First-principles data

LaNi2Si2 (I4/mmm), (101) surface, ending in Si over Ni by r2SCAN → work function Φ 4.56 eV
LaPtGa2Al (Imm2), (011) surface, ending in La over Al by r2SCAN → work function Φ 2.45 eV
half-Heusler BiRhZr(111) surface, top layer Bi, then Rh by r2SCAN → work function Φ 4.49 eV
Ti₃O(112̄2) surface (P3̄1c, trigonal), top layer 3 Ti, then 2 O by r2SCAN → work function Φ 3.78 eV
TiRhSi (Pnma), (001) surface, ending in Ti over Si by r2SCAN → work function Φ 3.86 eV
CaSc3(BO3)4 (R32), (01-12) surface, ending in O over 2 O by r2SCAN → work function Φ 5.80 eV
SrPd2Cu3 (P6/mmm), (10-11) surface, ending in half a plane of Pd over SrCu2 by r2SCAN → work function Φ 3.26 eV
RhNiAg₂O₄(001) surface (P2/m, monoclinic), top layer half a layer of Ag, then 2 O by r2SCAN → work function Φ 4.80 eV
ZnNi₄Zr(100) surface (F4̄3m, cubic), top layer half a layer of Zn, then 2 Ni by r2SCAN → work function Φ 4.70 eV
calcium iridate (CaIrO₃) (P6₃22, hexagonal), (112̄0) surface plane, top layer O, then 2 O by r2SCAN → work function Φ 4.54 eV
Ga₅FeHf(100) surface (P4/mmm, tetragonal), top layer HfFeGa₂, then 3 Ga by r2SCAN → work function Φ 4.30 eV
Rh₃CaB₂(0001) surface (P6/mmm, hexagonal), top layer half a layer of Rh, then CaB₂ by r2SCAN → work function Φ 3.71 eV
AlIr₃Y₂(0001) surface (R3̄m, rhombohedral), top layer Al, then Y by r2SCAN → work function Φ 3.63 eV
BiInPd₂Ti₂(211) surface (I4̄2d, tetragonal), top layer TiIn, then Pd and TiIn by r2SCAN → work function Φ 4.04 eV
Cu3Co(PO4)4 (Pm), (10-1) surface, ending in O over 2 O by r2SCAN → work function Φ 7.89 eV
Al₃PdNiCoZr₃(112̄1) surface (P6̄, hexagonal), top layer CoPd, then Zr by r2SCAN → work function Φ 4.04 eV